r2SCAN run on interstitial O atom in the vicinity of the a-Al₂O₃/a-InGaZn₄O₇ interface, d = 5.7 Å from interface 1 into a-InGaZn₄O₇, first shell: 1 Ga / 2 Zn (charge +1), 3 Ga (charge -2) (remark: one site in one model; the glass itself may hold the carrier; the defect moves or rebonds away from this site; the same calculation in HSE06 missed its lab check) finished: Fermi level above the amorphous InGaZn₄O₇ VBM at which charge states +1 and 0 have equal formation energy = 0.16 eV